Crystal  Space group  Method  Result
Ba6NaCd2In3  Immm  PBEsol  formation energy from the elements -0.34 eV per atom
Ga3Al2N5  Imm2  PBEsol  atomic volume 11.0 Å³ per atom